DFT results

| compound | space group | method | result |
|---|---|---|---|
| In2AsPS6 | Pmmn | PBEsol | electron effective mass m* 0.81 m_0 |
| NbC (niobium carbide) | Immm | LAK | average DOS within approximately ±0.4 eV of the Fermi level 0.351 states/eV per atom |